| Compound | Space group | Theory | Result | experimental value |
|---|---|---|---|---|
| SrSnSe2 | R-3m | DFT (r2SCAN) | density 5.12 g/cm³; energy above competing phases 74 meV/atom; cohesive energy 3.87 eV/atom | - |
| Cu3Pa7O19 | C2 | r2SCAN+U | density 7.96 g/cm³; energy above competing phases 39 meV/atom | - |
| MgAs2I2 | R-3m | rev-vdW-DF2 | density 4.70 g/cm³; energy above competing phases 100 meV/atom; states at Fermi level 0.01 per eV per atom | - |
| In4As3Te | I-42m | r2SCAN+rVV10 | density 5.41 g/cm³; energy above competing phases 108 meV/atom; cohesive energy 3.05 eV/atom; states at Fermi level 0.30 per eV per atom | - |
| ZnTiO3 | C2/m | DFT (r2SCAN) | density 4.84 g/cm³; energy above competing phases 51 meV/atom; cohesive energy 5.55 eV/atom | ZnTiO3 (R-3): density 5.12 g/cm³ (298 K) |
| Cs2Hg2ZnTe4 | Ibam | r2SCAN+rVV10 | density 6.27 g/cm³; energy above competing phases -3 meV/atom; cohesive energy 2.35 eV/atom | - |
| V3SiB6O12NI | I-4c2 | r2SCAN+U | density 4.01 g/cm³; energy above competing phases 43 meV/atom | - |
| ZrTi | P-6m2 | DFT (r2SCAN) | density 5.63 g/cm³; energy above competing phases 48 meV/atom; cohesive energy 5.14 eV/atom; states at Fermi level 0.89 per eV per atom | - |